First-principles data

When Na2LiAlF6 (space group Pna21) is calculated with r²SCAN+rVV10, the heat of formation is -3.4 eV per atom.
We ran r2SCAN on Sc2Sb (space group P4/nmm) and found that its heat of formation is -0.9 eV per atom.
We ran r²SCAN+rVV10 on TlAuI2 (space group R-3m) and found that its heat of formation is -0.3 eV per atom.
We ran HSE06 on BaInGeH (space group P3m1) and found that its heat of formation is -0.5 eV per atom.
We ran r2SCAN on Pd4As (space group P-421c) and found that its heat of formation is -0.3 eV per atom.
We ran r2SCAN on Sr3Ti4P2O6 (space group P4/mbm) and found that its heat of formation is -2.7 eV per atom.
We ran r2SCAN on V3Re4Si (space group R-3m) and found that its heat of formation is -0.4 eV per atom.
We ran r2SCAN on Ac2NiPd (space group Pmma) and found that its heat of formation is -0.5 eV per atom.
When CdSb7As (space group Cm) is calculated with r²SCAN+rVV10, the heat of formation is 0.0 eV per atom.
When BaCoGe2O6 (space group Pmmm) is calculated with r²SCAN+U, the heat of formation is -1.8 eV per atom.
When SrLuTcH6 (space group P6_3mc) is calculated with r2SCAN, the heat of formation is -0.6 eV per atom.
When Rb3AgPdO4 (space group Cmcm) is calculated with r2SCAN, the heat of formation is -1.0 eV per atom.
When Ca2NBr (space group R-3m) is calculated with r²SCAN+rVV10, the heat of formation is -1.7 eV per atom.
We ran r²SCAN+rVV10 on Nb2CN (space group R-3m) and found that its heat of formation is -1.0 eV per atom.
We ran r²SCAN+rVV10 on Li2PdH4 (space group I4_1/acd) and found that its heat of formation is -0.3 eV per atom.
When NaMgSb (space group Pnma) is calculated with r2SCAN, the heat of formation is -0.7 eV per atom.
We ran PBEsol on RaSrHf2O6 (space group Cmcm) and found that its heat of formation is -3.4 eV per atom.
We ran r2SCAN on VAuBe4 (space group P-3m1) and found that its heat of formation is -0.2 eV per atom.
We ran r2SCAN on TlAcSe2 (space group P6_3/mmc) and found that its heat of formation is -1.7 eV per atom.
When LiMg4InSn (space group P4/mmm) is calculated with PBEsol, the heat of formation is -0.2 eV per atom.
When BaPbF6 (space group P-1) is calculated with r²SCAN+rVV10, the heat of formation is -3.0 eV per atom.
When scheelite-type calcium selenate is calculated with HSE06+D3, the heat of formation is -1.8 eV per atom. Measurements on CaSeO4 (phase not stated) find a formation enthalpy of -1120 kJ/mol.
We ran r²SCAN+rVV10 on NaCaP (space group Pnma) and found that its heat of formation is -1.0 eV per atom.
When SrAu2GeS4 (space group I222) is calculated with PBE, the heat of formation is -0.7 eV per atom.
When BaTa2V2O11 (space group Cm) is calculated with r2SCAN, the heat of formation is -3.0 eV per atom.
When SnTaN3 (space group Cc) is calculated with r2SCAN, the heat of formation is -0.3 eV per atom.
When Cd7In2Te10 (space group C2) is calculated with r²SCAN+rVV10, the heat of formation is -0.5 eV per atom.
We ran rev-vdW-DF2 on niobium oxydibromide (space group C2) and found that its heat of formation is -1.6 eV per atom.
We ran r2SCAN on Cs2SiCl6 (space group Fm-3m) and found that its heat of formation is -1.8 eV per atom.
When Pd6Si2P (space group P-62m) is calculated with r2SCAN, the heat of formation is -0.6 eV per atom.
We ran r2SCAN on Pt2PdSi (space group I4/mcm) and found that its heat of formation is -0.5 eV per atom.
We ran r²SCAN+rVV10 on S3O8 (space group P1) and found that its heat of formation is -1.1 eV per atom.